Calculations on C8H4N2 (space group P21/c) with DD-RSH-CAM yield a calculated E$_{g}$ of 6.0 eV. Calculations on Cu$_{5}$La (space group F$\bar{4}$3m, cubic) with OFR2 yield a calculated E$_{g}$ of 0.0 eV. Measurements on Cu5La (Haucke compound, P6/mmm) find a band gap of 0 eV (a metal, no gap). Calculations on WTa2S4Se2 (space group P-6m2) with r2SCAN+D3(BJ) yield a calculated E$_{g}$ of 0.0 eV. With DFT-LDA, we obtain for HfSSe$_{2}$TaTe (space group Pm, monoclinic) a calculated E$_{g}$ of 0.0 eV. Calculations on Bi$_{3}$S$_{2}$SbTe$_{4}$ (space group R3m, rhombohedral) ((0001)-plane biaxial strain: -3.6%) with r2SCAN+D3(BJ) yield a calculated E$_{g}$ of 0.9 eV. Calculations on Co$_{2}$Ni$_{3}$ (space group Cmmm, orthorhombic) with HSE yield a calculated E$_{g}$ of 0.0 eV. With GGA-PBEsol, we obtain for CdMg$_{2}$O$_{3}$ (space group P2/m, monoclinic) a calculated E$_{g}$ of 1.5 eV. With HSEsol, we obtain for CdMnSn (space group P4/nmm, tetragonal) (remark: not the ground state) a calculated E$_{g}$ of 0.0 eV. Calculations on Te2O3F2 (space group P-1) (+2.4% uniaxial strain along [100]) with HSE06+D3(BJ) yield a calculated E$_{g}$ of 4.7 eV. With N12-SX, we obtain for C$_{4}$H$_{4}$N$_{8}$O$_{2}$ (space group P2$_{1}$/c, monoclinic) (pressure: 4.5 GPa) a calculated E$_{g}$ of 3.2 eV. With GGA-PBEsol, we obtain for Ga8Si3GeO4 (space group C2) (+3% biaxial strain in the (100) plane) a calculated E$_{g}$ of 0.0 eV. With GGA-PBEsol, we obtain for B$_{2}$Nb$_{4}$SeTi (space group P$\bar{6}$m2, hexagonal) a calculated E$_{g}$ of 0.0 eV.